{"formula": "Mg_n cluster (n = 4) on silylated α-cristobalite SiO2(101) (OSiMe3 coverage 2.4 nm⁻², OH coverage 2.4 nm⁻²)", "case": "putative global minimum, unreacted with the surface", "xc": "DFT (PBEsol)", "remark": "the same calculation in r2SCAN+rVV10 missed its lab check; an atom lies within the surface; includes the cost of raising sunken adatoms to the surface; a cluster changed between flat and heaped in this method; the flat form isn't level", "energy per atom to break the cluster up completely into isolated adatoms on the surface [eV]": 0.38}